| Formula | Symmetry | System | Functional | Remark | Result |
|---|---|---|---|---|---|
| FeNi2Cu | P4/mmm, No. 123 | - | r2SCAN+rVV10 | - | formation enthalpy 0.0 eV/atom |
| Al3GaGeO8 | Cm, No. 8 | - | DD-r2SCANH | - | computed band gap E_g 7.4 eV |
| TaNiGa | F-43m, No. 216 | +2% biaxial strain parallel to (001), zero out-of-plane strain | PBEsol | without LO-TO splitting | highest optical phonon frequency at Γ 257 1/cm |
| TaMo2 | Cmcm, No. 63 | - | EAM (force field) | - | volume 16 A^3/atom |
| ordered Mg0.6Zn0.4O | C2/m, No. 12 | +1.5% biaxial strain parallel to (010), zero out-of-plane strain | rigid-ion Morse (force field) | - | energy relative to the unstrained structure 5.311 meV atom⁻¹; mean in-plane stress (negative in compression) 5.850 GPa |
| VIrCo | P63/mmc | +0.75% biaxial strain in the (0001) plane | LDA | - | electronic density of states near the Fermi level (within about 0.2 eV) 0.700 states/eV per atom; energy relative to the unstrained structure 2.616 meV atom⁻¹; mean in-plane stress (negative in compression) 5.137 GPa |
| SrYSi | I4/mmm, No. 139 | - | BEEF-vdW | - | formation enthalpy -0.4 eV/atom |
| ordered In0.6Al0.4P0.2Sb0.8 | R3m, No. 160 | (0001) in-plane biaxial strain of +1% | r2SCAN | - | lowest optical-branch frequency at the BZ center (negative for an imaginary mode) 29.10 1/cm |
| TaMoS3Te | P3m1, No. 156 | - | SCAN+rVV10 | - | electronic density of states near the Fermi level (within about 0.2 eV) 0.439 states/eV per atom |
| Sc3Ru2Si | P4/mmm, No. 123 | - | PBEsol | - | volume 16 A^3/atom |
| NaLaYAg | P4mm | - | PBEsol | - | crystallographic density D_x 5.215 g cm⁻³; mean distance to the closest neighbouring atom 3.192 Å; lattice parameter a 3.621 Å; unit-cell parameter c 8.711 Å; average distance from the Na site to its 13 nearest neighbors 3.508 Å |
| Ag2ZnO4 | I41/a, No. 88 | - | PBEsol | without LO-TO splitting | highest optical phonon frequency at Γ 597 1/cm |
| PtPd2Al | I4/mcm, No. 140 | - | MACE-MPA-0 (machine-learned potential) | - | c44 69.34 GPa; Hill-averaged Poisson ratio 0.353; polycrystalline longitudinal sound velocity 4.423 km/s; speed of sound (shear waves, polycrystal) 2.108 km/s; Debye temperature from elastic constants 285.8 K |
| InSb3STe5 | Pm | - | HSE06+D3(BJ) | - | computed min. direct gap 0.812 eV |
| Hf2V2CN3 | Pmm2, No. 25 | - | r2SCAN | doubtful: two programs disagree under PBEsol | maximum atom-resolved spin moment 1.671 Bohr magnetons |
| Si3O4 | Pbam, No. 55 | - | HSE06 | doubtful | computed min. direct gap 0.217 eV |
| VSi | P213 | - | r2SCAN | - | bulk resistivity at room temperature 29 micro-ohm cm |
| CaThBr6 | C2/m, No. 12 | - | rVV10 | - | volume 35 A^3/atom |
| GaSbSe4 | P-42c, No. 112 | - | optB88-vdW | doubtful | electron effective mass m* 1.09 m_0 |
| MoMn4 | I4/m, No. 87 | - | r2SCAN | doubtful | electronic density of states near the Fermi level (within about 0.2 eV) 0.949 states/eV per atom; spin polarization P close to the Fermi level -40.22 %; maximum atom-resolved spin moment 3.560 Bohr magnetons |
| Ti4O5 | I4/m, No. 87 | - | r2SCAN | - | volume 10 A^3/atom |
| KNaCu2Se2 | P-3m1 | - | r2SCANh | - | computed min. direct gap 1.189 eV |
| Ir3PtSn8 | Pm-3m | - | SevenNet-l3i5 (machine-learned potential) | - | volume 22 A^3/atom |
| TeSeO4 | Ima2, No. 46 | - | r2SCAN+D4 | - | formation enthalpy -0.9 eV/atom |